Q: What does GGA-PBEsol give for a neutral Cr-on-Ti antisite (site 1 of 2) in AgCrTiS4 in P2 (28-atom cell)?
A: The net spin magnetisation per cell is 14 Bohr magnetons and the largest local spin magnetic moment μ$_{spin}$ is 2.564 Bohr magnetons.

Q: What does optB88-vdW give for V$_\text{Pd}^{0}$ in hexagonal PdIrMg$_4$Ge$_2$ in P-6m2, No. 187 (32-atom cell, from the pure elements) (remark: doubtful: it includes the strain energy of another functional's geometry)?
A: The defect formation energy is 2.01 eV.

Task: estimate the SevenNet-l3i5 (machine-learned potential) result for the (110) surface plane of triclinic Pb$_7$S$_5$Se$_2$ in P-1, No. 2 (8.2 Å film).
Answer: surface energy per unit area 0.27 J m-2

As measured, Fe2O3 (R-3c) has a work function of 3.82 eV (Richardson constant A = 1.16e-2 A/cm2/K2, thermionic emission).
Q: What does GGA-PBEsol give for the (11-20) surface plane of hematite (iron(III) oxide) (4.7 Å film) (remark: doubtful)?
A: The work function is 5.50 eV.